| crystal | space group | case | method | remark | result | experiment |
|---|---|---|---|---|---|---|
| Zn2Fe | I41/amd | (0 0 1) face, 21.8 Å thick layer | WC | doubtful: it includes the strain energy of another functional's geometry | surface energy per unit area 2.43 J/m² | - |
| V5TaC6 | C2/m | (0 1 0) face, 8.9 Å thick layer | HSEsol | - | computed energy gap 0.00 eV | - |
| Hf6FeGe2 | P31m | neutral Hf vacancy (14-fold site), 27-atom cell | PBEsol | - | density of states within about 0.4 eV of the Fermi energy 0.885 states/eV per atom | - |
| Pd2NpSi2 | I4/mmm | Sb incorporated on the Si sublattice, 1 in every 10 substituted | mBEEF | not the ground state | density of states within about 0.4 eV of the Fermi energy 1.010 states/eV per atom; spin polarization near the Fermi level 44.96 %; total magnetic moment per cell 18.23 μB; maximum atom-resolved spin moment 3.754 μB | - |
| Ga2YSb | P4/mmm | neutral Y-on-Sb antisite defect, 32-atom supercell, elemental reference states | r2SCAN+D3(BJ)+SOC | doubtful: it includes the strain energy of another functional's geometry | E_f 0.39 eV | - |
| tantalum disulphide (TaS2) | R-3m | Sb incorporated on the Ta sublattice, 1 in every 8 substituted | LDA | doubtful: it includes the strain energy of another functional's geometry | energy of substitution 3.99 eV | - |
| Al2In2ScN5 | Cm | neutral In-on-Al antisite defect (site 2 of 2), supercell of 30 atoms | HSE06 | - | computed widest gap in the density of states around E_F 3.051 eV; computed energy of the lowest unoccupied state relative to the highest occupied state 3.051 eV | - |
| Nb2PtAl3 | P63/mmc | - | PET-MAD-S 1.6 (machine-learned potential) | - | formation energy from the elements -0.78 eV atom⁻¹ | - |
| zirconium(IV) telluride (ZrTe2) | R-3m | isolated sheet, number of layers: 4 | r2SCAN+D3(BJ)-ATM+SOC | doubtful | work function Φ 4.93 eV | - |
| CrMo5W2N8 | P3m1 | P incorporated on the N sublattice (site 2 of 8), P doping level: 12.5% | r2SCAN | - | density of states within about 0.4 eV of the Fermi energy 0.437 states/eV per atom | - |
| KGeNO | Pca21 | (100) surface, 14.4 Å film | HSE06 | - | computed direct band gap 3.732 eV | - |
| palladium ditelluride (PdTe2) | P-3m1 | Co incorporated on the Pd sublattice, 1 in every 9 substituted | PBEsol | - | density of states within about 0.4 eV of the Fermi energy 0.476 states/eV per atom | - |
| tungstia (WO3) | R-3c | - | HSE06 | - | computed energy gap 2.12 eV | WO3 (P21/c): band gap 2.75 eV |
| PtIr2 | Cmcm | (0 1 0) face, 11.6 Å thick layer | HSE06 | - | density of states within about 0.2 eV of the Fermi energy 0.755 states/eV per atom | - |
| TiMnCu4Ga2 | P4/mmm | Hf substituting for Ti, 1 in 4 | r2SCAN+rVV10 | - | energy of substitution 0.09 eV | - |
| Ti2ZnGe3 | - | (110) film, about 8 Å thick (on the ordered crystal's own axes), with Mn for the outermost Ti | r2SCAN | doubtful | work function Φ 4.40 eV | - |
| YB | Cmcm | neutral interstitial H, 36-atom cell, B-rich growth conditions | PET-MAD-S 1.6 (machine-learned potential) | - | E_f -0.99 eV | - |
| AlCo6Ti | P4/mmm | neutral Co-site vacancy (next to 8 Co and 4 Ti), supercell of 32 atoms | PBEsol+DMFT | - | long-time d-shell moment in the paramagnet (maximum over sites) 0.606 μB; largest instantaneous d-shell magnetic moment 1.607 μB | - |
| Mg2Pb5S7 | C2/m | neutral S interstitial, 42-atom cell, from the pure elements | LDA | doubtful: it includes the strain energy of another functional's geometry | E_f 0.91 eV | - |
| Ca4SrS5 | C2/m | neutral interstitial Li, 30-atom supercell, elemental reference states | PBEsol | - | E_f 0.81 eV | - |
| Sc2SbBi | Pbcm | (0 1 0) face, 3.6 Å thick layer | sX-LDA | - | computed energy gap 0.48 eV | - |
| Sr2Ni3 | P-3m1 | (10-10) surface, 7.0 Å film | HSE06 | - | work function Φ 2.80 eV | - |
| Sr2CoPtO6 | I4/m | - | MACE-MPA-0 (machine-learned potential) | doubtful: it relaxed to a cell whose proportions differ from the given one's by over 8% | atomic volume 12.6 A^3/atom | - |
| Zn5Mg3S5Te3 | P3m1 | Sb incorporated on the S sublattice (site 5 of 5), 1 in every 15 substituted | r2SCAN | - | lattice parameter a 4.104 Å; c lattice constant 26.89 Å; mean dopant-site bond length (CN = 4) 2.610 Å; ΔV/V (per-atom volumes) 1.498 % | - |